At the DFT-r2SCAN level, Ti at the Σ13 (431)[-111] symmetric tilt grain boundary in fcc Cu (1 solute atom per 0.98 nm²) (remark: this method missed its lab check) shows a segregation energy at the preferred site with respect to the substitutional position in bulk Cu (negative = exothermic) of -0.64 eV.